Computed values

In4Al3NAs6 (space group R3m) by PET-OMat-S (machine-learned potential) → E_f -0.2 eV per atom
Mo3RuIrPt (space group Amm2), 16 GPa by revTPSS → DOS within ~0.4 eV of EF 0.745 states/eV per atom
W3Co4Ag (space group P3m1) by DFT (PBEsol) → magnetic moment per atom 0.5 Bohr magnetons per atom
TaFeNi2 (space group P4/mmm) by DFT (PBEsol) → magnetic moment per atom 0.2 Bohr magnetons per atom